HSE06 predicts that Ti8PtGe16O47 (P1) has a theoretical density of 4.44 g/cc.
r²SCAN predicts that Pt6Co (P-3m1) has a theoretical density of 19.68 g/cc, an energy relative to competing phases of 55 meV atom⁻¹, a cohesion energy of 5.58 eV atom⁻¹ and a D(EF) of 1.35 per eV per atom.